Simulation summary

KVH2P2O6 (Cmc21, no. 36) by r2SCAN+U -> rms vibrational amplitude of K in the a direction at 298 K 0.140 Å, √⟨u_b²⟩ of K at 298 K 0.142 Å, u_rms of K along c at 298 K 0.134 Å, rms vibrational amplitude of V in the a direction at 298 K 0.068 Å, √⟨u_b²⟩ of V at 298 K 0.070 Å, u_rms of V along c at 298 K 0.104 Å
SrWON2 (Pca21) by r2SCAN meta-GGA -> rms vibrational amplitude of O in the a direction at 298 K 0.086 Å, √⟨u_b²⟩ of O at 298 K 0.077 Å, u_rms of O along c at 298 K 0.099 Å, rms vibrational amplitude of N in the a direction at 298 K 0.080 Å, √⟨u_b²⟩ of N at 298 K 0.081 Å, u_rms of N along c at 298 K 0.082 Å
Ga3In2P3S3 (Pmm2, no. 25) by r2SCAN meta-GGA -> rms vibrational amplitude of P in the a direction at 298 K 0.086 Å, √⟨u_b²⟩ of P at 298 K 0.091 Å, u_rms of P along c at 298 K 0.090 Å, rms vibrational amplitude of S in the a direction at 298 K 0.158 Å, √⟨u_b²⟩ of S at 298 K 0.104 Å, u_rms of S along c at 298 K 0.108 Å
RuBiO4 (Pc, no. 7) by r2SCAN meta-GGA -> rms vibrational amplitude of Bi in the a direction at 298 K 0.100 Å, √⟨u_b²⟩ of Bi at 298 K 0.088 Å, u_rms of Bi along c at 298 K 0.084 Å, rms vibrational amplitude of Ru in the a direction at 298 K 0.066 Å, √⟨u_b²⟩ of Ru at 298 K 0.065 Å, u_rms of Ru along c at 298 K 0.057 Å
InFeCu2Se4 (I-42m, no. 121) by r2SCAN meta-GGA -> u_rms of Se along c at 298 K 0.104 Å, root-mean-square displacement of selenium perpendicular to the c axis at 298 K 0.107 Å
SnAg2SrSe2S2 (C2, no. 5) by r2SCAN+rVV10 -> rms vibrational amplitude of S in the a direction at 298 K 0.136 Å, √⟨u_b²⟩ of S at 298 K 0.123 Å, u_rms of S along c at 298 K 0.117 Å
AlInZnTeSe3 (P1, no. 1) by r2SCAN+rVV10 -> rms vibrational amplitude of Se in the a direction at 298 K 0.107 Å, √⟨u_b²⟩ of Se at 298 K 0.107 Å, u_rms of Se along c at 298 K 0.105 Å
HgCu2SiSe2S2 (Fmm2, no. 42) by r2SCAN meta-GGA -> rms vibrational amplitude of Cu in the a direction at 298 K 0.137 Å, √⟨u_b²⟩ of Cu at 298 K 0.125 Å, u_rms of Cu along c at 298 K 0.140 Å, rms vibrational amplitude of Hg in the a direction at 298 K 0.167 Å, √⟨u_b²⟩ of Hg at 298 K 0.126 Å, u_rms of Hg along c at 298 K 0.157 Å
Mn2P2S7 (C2, no. 5) by r2SCAN meta-GGA -> rms vibrational amplitude of Mn in the a direction at 298 K 0.144 Å, √⟨u_b²⟩ of Mn at 298 K 0.128 Å, u_rms of Mn along c at 298 K 0.130 Å, rms vibrational amplitude of P in the a direction at 298 K 0.110 Å, √⟨u_b²⟩ of P at 298 K 0.114 Å, u_rms of P along c at 298 K 0.105 Å
GaCuRbF6 (C2, no. 5) by r2SCAN meta-GGA -> rms vibrational amplitude of Ga in the a direction at 298 K 0.107 Å, √⟨u_b²⟩ of Ga at 298 K 0.102 Å, u_rms of Ga along c at 298 K 0.132 Å, rms vibrational amplitude of F in the a direction at 298 K 0.143 Å, √⟨u_b²⟩ of F at 298 K 0.141 Å, u_rms of F along c at 298 K 0.159 Å
V5CoO12 (P1, no. 1) by r2SCAN+U -> rms vibrational amplitude of O in the a direction at 298 K 0.112 Å, √⟨u_b²⟩ of O at 298 K 0.118 Å, u_rms of O along c at 298 K 0.119 Å
Al3AsSe3 (Cm, no. 8) by r2SCAN+rVV10 -> rms vibrational amplitude of Se in the a direction at 298 K 0.102 Å, √⟨u_b²⟩ of Se at 298 K 0.113 Å, u_rms of Se along c at 298 K 0.101 Å